Simulation summary

1. monoclinic Cs2 O6 Sb1 V1 in P2₁/m: HSE06 theoretical band gap 4.40 eV